crystal	symmetry	system	method	maximum distance from C to its first-shell neighbors [Å]	strain perpendicular to the (010) plane [%]
Ta2WMoC4	Amm2	-3% biaxial strain in the (010) plane	r²SCAN	2.251	1.191